sodium bismuth sulfide (P4/mmm), at 3 GPa / r2SCAN / volume 22 Å³ per atom
ordered Sn0.5Si0.5ZrO4 (P-42m), at 7.5 GPa / LAK / theoretical electronic band gap 3.7 eV
ordered In0.5Al0.5As0.5Sb0.5 (Pm) / PET-MAD-S 1.6 (machine-learned potential) / E_f -0.3 eV atom⁻¹
ordered CuAl0.25Ga0.75O2 (P-3m1) / PBE (remark: doubtful) / directionally averaged hole effective mass (harmonic mean) 1.789 m_e
VFeTiO5 (Cm) / r2SCAN (remark: doubtful: it includes the strain energy of another functional's geometry) / E_f -2.5 eV atom⁻¹
MnCoAl2 (P4/mmm), -2.4% biaxial strain in the (110) plane / MACE-MPA-0 (machine-learned potential) / strain energy 8.754 meV/atom / mean in-plane normal stress in the tension-positive convention -4.699 GPa
Pt2GeSi (Pmc21), -0.8% uniaxial strain along [100] / rVV10 / electronic density of states near the Fermi level (within about 0.2 eV) 0.237 states/eV per atom
Sm3Fe3B2C3 (P63/mmc) / PBE / lattice parameter along the a axis 3.504 Å / c-axis length 29.57 Å